First-principles data

r²SCAN+rVV10 predicts that the band of the umbrella of CH3 bonded to C (2 modes per cell) at the reacting site after the step O-SiMe3* + AlMe2(OiPr) → O-AlMe(OiPr)* + SiMe4 (earlier: SiMe3(NMe2) binds at O-H and loses NMe2 as HNMe2) on α-cristobalite SiO2(101) with 4.9 single silanols per nm² (1.6 nm² cell) (remark: such values missed their lab check in r2SCAN+rVV10; the product may have lower forms) has a harmonic wavenumber (intensity-weighted mean) of 1391 cm-1.